First-principles data

## CoAsO₄ (space group Imma), (110) surface, 6.0 Å thick film
HSE12 results
calculated band gap: 4.19 eV

## Co₄ZnGa₃ (space group P4/mmm), (110) surface, 6.0 Å thick film
DFT-PBEsol results
magnetic moment per atom: 0.23 μB/atom

## HfTa₂MoC₃ (space group R3m), (112̄0) surface, 6.2 Å thick film
r2SCAN+SOC results
workfunction: 3.77 eV

## ordered Ga₀.₆Al₀.₄P₀.₈Sb₀.₂ (space group Imm2)
DFT (r2SCAN) results
remark: doubtful
hole conductivity effective mass (directional harmonic mean): 0.384 mₑ

## ordered Cd₀.₆Hg₀.₄S₀.₄Te₀.₆ (space group R3m)
Stillinger-Weber (force field) results
V/N: 30.0 A^3/atom

## Cd₃Zn₃Se₅Te (space group P3m1), Ga_{Zn} (site 2 of 3), 1/12 substitution
optB88-vdW results
remark: doubtful: the moment doesn't fit the electron count, so bands are partly filled on this k-mesh
calculated HOMO-LUMO energy gap ΔEHL: 0.000 eV

## Ir2In5 (space group C2/c)
DFT (LDA) results
DOS within ~0.4 eV of EF: 0.292 states/eV per atom

## Sr₂Ag₂Ge (space group C2/c), (010) surface, 6.0 Å thick film
hybrid DFT (HSE06) results
workfunction: 2.82 eV

## ordered Sn₀.₄Ge₀.₆S₀.₄Se₀.₆ (space group Cm), (010) surface, 4.0 Å thick film
TM results
calculated band gap: 1.17 eV

## ordered Sn₀.₂₅Si₀.₂₅Ge₀.₅ (space group P3̄m1), (101̄0) surface, 3.6 Å thick hydrogen-passivated film
r2SCAN+SOC results
EA: 3.47 eV

## ordered SnSe₀.₂₅S₀.₇₅Te (space group Cm)
hybrid DFT (HSE06) results
remark: doubtful: it includes the strain energy of another functional's geometry
E_form: -0.20 eV per atom

## YAu8Al4 (space group C2/m)
DFT (r2SCAN) results
length of lattice vector a: 10.65 angstrom
cell length b: 9.109 angstrom
unit-cell parameter c: 5.521 angstrom